First-principles data

According to HSE06 on r2SCAN geometries, an O atom (bonded to 3 Ga at 1.86 to 1.93 Å) in amorphous gallium-zinc oxide (2:1 Ga:Zn) (no defects, quench #6) (remark: such values missed their lab check; a learned potential made the glass) has a ¹⁷O quadrupolar coupling constant C_Q of 5.43 MHz.
According to LAK on r2SCAN geometries, an O atom (neighbours Zn at 2.06 Å (which has 4 O), In at 2.12 Å (5 O), In at 2.16 Å (5 O), In at 2.52 Å (6 O); 1.9 Å from the defect) at an O vacancy (charge +2; the missing O was bonded to 3 In; nearest metals In at 1.9 Å, In at 2.2 Å, In at 2.5 Å, In at 3.0 Å and In at 3.2 Å) in amorphous indium-zinc oxide (2:1 In:Zn) (remark: such values missed their lab check; a learned potential made the glass) has a ¹⁷O quadrupolar coupling constant C_Q of -2.11 MHz and an asymmetry ηQ of the quadrupole coupling tensor of 0.21.
According to HSE06 on r2SCAN geometries, an O atom (bonded to 1 In and 2 Ga at 1.84 to 2.19 Å) in non-crystalline In–Ga–Zn oxide with [In]:[Ga]:[Zn] = 3:2:1 (no defects, quench #6) (remark: such values missed their lab check; a learned potential made the glass) has a ¹⁷O quadrupolar coupling constant C_Q of 5.43 MHz.
At the LAK on r2SCAN geometries level, an O atom (bonded to 3 In and 1 Zn; 2.83 Å from the defect) at interstitial H (charge -1; as H on metal; nearest metals Zn at 1.8 Å, In at 2.0 Å, In at 3.3 Å, In at 3.3 Å and In at 3.4 Å) in amorphous In-Zn oxide (In:Zn = 5:1) (remark: such values missed their lab check; a learned potential made the glass; usually not the lowest form at this charge) shows a ¹⁷O quadrupolar coupling constant C_Q of 3.42 MHz.
According to LAK on r2SCAN geometries, an O atom (bonded to 2 In and 1 Zn; 3.68 Å from the defect) at an O vacancy (charge 0; the missing O was bonded to 3 In; nearest metals In at 2.0 Å, In at 2.3 Å, In at 2.6 Å, Zn at 3.2 Å and Zn at 3.3 Å) in amorphous indium-zinc oxide (1:1 In:Zn) (remark: such values missed their lab check; a learned potential made the glass; it may ionize in a larger cell) has a ¹⁷O quadrupolar coupling constant C_Q of 4.79 MHz.
According to DFT-r2SCAN, an O atom (bonded to 2 Ga and 1 Zn at 1.85 to 1.99 Å) in amorphous In-Ga-Zn oxide (In:Ga:Zn = 1:4:1) (defect-free, quenched sample 8) (remark: such values missed their lab check; a learned potential made the glass) has a ¹⁷O quadrupolar coupling constant C_Q of 5.62 MHz and an asymmetry ηQ of the quadrupole coupling tensor of 0.72.
According to LAK on r2SCAN geometries, an O atom (bonded to 2 In and 2 Zn; 3.26 Å from the defect) at an O vacancy holding one H (charge -1; as H on metal; the missing O was bonded to 2 In and 2 Zn; nearest metals In at 1.9 Å, Zn at 2.1 Å, Zn at 2.1 Å, In at 2.2 Å and Zn at 3.5 Å) in amorphous indium-zinc oxide (1:2 In:Zn) (remark: such values missed their lab check; a learned potential made the glass; it may ionize in a larger cell; metals trap two of the electrons, and in HSE06 such forms are almost never as stable as charge +1) has a ¹⁷O quadrupolar coupling constant C_Q of 2.10 MHz.
According to LAK on r2SCAN geometries, an O atom (bonded to 2 Ga and 2 Zn; 3.00 Å from the defect) at interstitial H (charge -1; as H on metal; nearest metals Zn at 1.7 Å, Zn at 1.9 Å, Zn at 2.0 Å, Zn at 3.1 Å and Zn at 3.4 Å) in amorphous In-Ga-Zn oxide (In:Ga:Zn = 1:3:6) (remark: such values missed their lab check; a learned potential made the glass; usually not the lowest form at this charge; includes a lasting rearrangement of the glass) has a ¹⁷O quadrupolar coupling constant C_Q of -2.05 MHz.